Calculated properties

- Sr₂N (strontium subnitride) (space group R3̄m, rhombohedral), (112̄0) surface, 3.8 Å film: DFT (PBE) (remark: doubtful) density of states N(E) averaged over approximately E_F ± 0.2 eV 0.335 states/eV per atom
- FeB-type titanium monosilicide (space group Pnma, orthorhombic), (001) surface, 10.0 Å film: vdW-DF-C09 density of states N(E) averaged over approximately E_F ± 0.2 eV 0.856 states/eV per atom
- Hf2ZrTiO8 (space group P-42m): DFT (PBE) unit-cell edge length a 5.079 Å, c-axis lattice parameter 5.092 Å
- Zr₂Zn, (100)-cut slab, about 8 Å thick, with Au for the outermost Zn: DFT (PBE) density of states N(E) averaged over approximately E_F ± 0.2 eV 1.176 states/eV per atom